Computed values

HSE06 hybrid DFT predicts that Zn2NaKP2 in P4mm, No. 99 has an average volume per atom of 21.5 A^3/atom.
TM gives zinc-blende GaBi in F-43m a DOS near EF (about ±0.4 eV) of 0.102 states/eV per atom.